Simulation summary

HSE06 on r²SCAN geometries predicts that an O atom (bonded to 2 In, 1 Ga and 1 Zn; to 2 In and 1 Ga without the defect; 3.04 Å from the defect) at interstitial H (charge -1; as a hydroxyl; nearest metals Ga at 2.5 Å, Ga at 2.5 Å, Zn at 2.6 Å, Zn at 3.0 Å and In at 3.3 Å) in amorphous-phase InGaZnO4 (remark: such values missed their lab check; a learned potential made the glass; it may ionize in a larger cell; metals trap two of the electrons, and in HSE06 such forms are almost never as stable as charge +1; includes a lasting rearrangement of the glass) has an electric quadrupole coupling constant C_Q of the O-17 nucleus of -4.12 MHz.